Computed values

Q: What does HISS give for V_Ga close to the interface of Al2O3 on the Ga-terminated (001) face of GaAs (interface 1, upper (001) surface of GaAs, cation-terminated, adjoining Al2O3: site 6.1 Å within GaAs, bonded to 4 As) (remark: one site in one model; a metastable level in HSE06; the defect moves or rebonds away from this site; not converged with the cell's size; a broken-symmetry spin state; the same calculation in HSE06 missed its lab check)?
A: The thermodynamic charge transition level ε(0/-1) referenced to the GaAs valence band maximum is 0.28 eV.